First-principles data

With r2SCAN, we obtain for PdF3 (P321) an elongation of the crystal's equilibrium form of 1, an equilibrium crystal shape (ECS) flatness of 1.09, a dominant facet family's share of the equilibrium crystal shape (ECS) area of 53 %, an average surface energy of the equilibrium crystal shape of 0.408 J m⁻², an energy of formation for a particle 5 nanometres in size of -1.365 eV/atom and a Wulff crystal sphericity of 0.89.
With r2SCAN+rVV10, we obtain for the (321) ZnTl2GeTe4 surface (I-42m) a γ_surf of 0.38 J m⁻².
Calculations on the (010) AuCa surface (Cmcm) with r2SCAN yield a γ_surf of 0.62 J m⁻².
Calculations on Lu3SeS2 (P-3m1) with r2SCAN+rVV10 yield an incompressibility of 106 GPa.
Calculations on TiGdNaO4 (Pbcm) with r2SCAN yield a volumetric mass density of 5.49 g/cm^3, an energy relative to competing phases of 13 meV/atom and a crystal binding energy relative to isolated atoms of 6.24 eV/atom.
Calculations on Ti2BiNaO6 (R3) with HSE06 yield a cell volume per atom of 11.7 Å³/atom.
Calculations on SrSiO3 (Pm-3m) with DD-r2SCANH with spin-orbit coupling yield a theoretical E_g of 6.28 eV.
Calculations on rock-salt GeS (Fm-3m) with r2SCAN yield a theoretical E_g of 0.00 eV. Experimentally, GeS (B16, Pnma) has a band gap of 1.77 eV.
With r2SCAN, we obtain for LiLa4CoO8 (Cmmm) a volumetric mass density of 6.92 g/cm^3, an energy relative to competing phases of -6 meV/atom and a crystal binding energy relative to isolated atoms of 6.33 eV/atom.
With HSE06, we obtain for cubic pyrochlore Sc2Ge2O7 a theoretical direct band gap of 5.74 eV and a theoretical SOC-corrected band gap of 5.63 eV.
With derived from HSE06, and from the study of doping limits (r2SCAN, against HSE06's band edges), we obtain for Cd2SnGeP4 (I-4) a separation of the n-type and p-type Fermi-level pinning energies of 1.41 eV.
With r2SCAN+rVV10, we obtain for K2BrCl (R-3m) a net spin moment of 0.00 Bohr magnetons per atom.
Calculations on a neutral O-site vacancy in Ti5La4Si4O22 (C2/m) (O-rich) with r2SCAN yield a ΔE_f of 5.62 eV.
Calculations on Mg4Bi2O9 (P-3c1) with r2SCANh yield a net spin moment of 0.00 Bohr magnetons per atom.
With r2SCAN, we obtain for SnHgCu2Se2S2 (C2) a cell volume per atom of 22.9 Å³/atom.
Calculations on Y2Fe5Ni3B2 (P6mm) with r2SCAN yield a formation energy from the elements of -0.29 eV/atom.
Calculations on Ti4SiC2 (Cmcm) with r2SCAN+rVV10 yield a net spin moment of 0.00 Bohr magnetons per atom.
With r2SCAN, we obtain for the (001) Ga2Sr3O6 surface (P21/c) a γ_surf of 0.64 J m⁻².
With HSE06, we obtain for VSn3Ag8Te4S8 (Fmm2) a theoretical E_g of 1.14 eV.
Calculations on Al53ScN54 (R3) with r2SCAN yield a volumetric mass density of 3.28 g/cm^3, an energy relative to competing phases of 12 meV/atom and a crystal binding energy relative to isolated atoms of 5.82 eV/atom.
With r2SCAN, we obtain for Hf24Si15Sb (Imm2) an incompressibility of 148 GPa.
With r2SCAN, we obtain for Al35GeAs36 (P-3m1) an incompressibility of 92 GPa.
Calculations on the (210) CrVC2 surface (P4/mmm) with PBEsol yield a work function of 4.59 eV.
With r2SCAN, we obtain for Nb3Ti (P4/mmm) a modulus of elasticity in shear of 33 GPa and a Young's modulus (Y) of 93 GPa. In experiments on Ti0.25Nb0.75 (alloy, Im-3m), the Young's modulus is 104 GPa (298 K, dynamic impact).
Calculations on CuY2RbS4 (Cmcm) with r2SCAN+rVV10 yield a cell volume per atom of 23.1 Å³/atom.
With HSE06+D3, we obtain for In4SnSe4 (Pa-3) a cell volume per atom of 27.7 Å³/atom.
With r2SCAN+rVV10, we obtain for the (010) HfCuKS3 surface (Cmcm) (atoms: as cut) an ionisation potential from a semi-local functional of 1.21 eV and a χ (semilocal DFT) of 0.26 eV.
With r2SCAN+U+rVV10, we obtain for the (001) surface of USb2O6 (C2/m) an ionization potential of 6.03 eV.
With r2SCAN+rVV10, we obtain for SiTe (Cmc21) a cell volume per atom of 28.7 Å³/atom.
With HSE06, we obtain for MoMg3O6 (R-3) a theoretical direct band gap of 3.94 eV and a theoretical SOC-corrected band gap of 3.81 eV.
Calculations on Zn3NiY3Ge2 (P-62m) with r2SCAN yield a modulus of elasticity in shear of 54 GPa and a Young's modulus (Y) of 135 GPa.
With r2SCAN, we obtain for Ag3Ca5 (I4/mcm) a modulus of elasticity in shear of 13 GPa and a Young's modulus (Y) of 35 GPa.